Simulation summary

formula	system	method	remark	initial-state contribution to the Zn 1s binding energy shift from the average over Zn atoms in the defect-free film [eV]	change in the atom's initial-state Zn 1s binding energy on introducing the defect [eV]
amorphous InGaZnO4 of low density (5.24 g/cm³)	Zn atom (with a share of the trapped electrons; neighbours O at 1.95 and 2.27 Å; H at 1.75 Å; nearest metal Ga at 2.32 Å; 1.75 Å from the defect) at an O vacancy holding one H (charge -1; as H on metal; the missing O was bonded to 1 In and 2 Zn; nearest metals Zn at 1.9 Å, In at 2.4 Å, Zn at 2.8 Å, Ga at 3.2 Å and Ga at 3.4 Å)	r2SCAN	not checked against measurements; a learned potential made the glass; metals trap two of the electrons, and in HSE06 such forms are almost never as stable as charge +1; without the cell's charged background, about 0.2 eV higher per unit of positive charge; with the core hole its sign may differ	1.13	1.07